Crystal, Case, Theory, Remark, Result
clean TiN(100), "surface Ti atom (bonded to 5 N, and to Cl of the adsorbate; level with the adsorbate-free surface's top heavy atom) beside reacted SiH3Cl (split into SiH3 (on N and Ti) and Cl (on Ti)), coverage 0.86 × 10¹⁴ cm⁻²", r2SCAN ΔSCF on r2SCAN+rVV10 geometries, "its lab check passed, but had no case like this; its calibration, in a metal, may not carry over; other products may be lower", "Ti 2p3/2 binding energy (referenced to the Fermi level, calibrated to one measured line) 454.92 eV"
hydroxylated anatase TiO₂(001) slab with 4.7 terminally bound OH per nm² of surface, "surface Ti atom (bonded to 5 O, and to Cl of the adsorbate; 1.6 Å below the adsorbate-free surface's top heavy atom; one of 2 alike) beside intact adsorbed SiHCl3, coverage 0.78 × 10¹⁴ cm⁻²", HSE06 ΔSCF on r2SCAN+rVV10 geometries, "its lab check passed, but had no case like this; the real surface's full reconstruction is left out; its calibration, in a metal, may not carry over; less sure for a transition metal in a compound", binding energy Eb of the titanium 2p3/2 level with respect to the vacuum level of the surface without adsorbates (calibrated to one measured line) 463.75 eV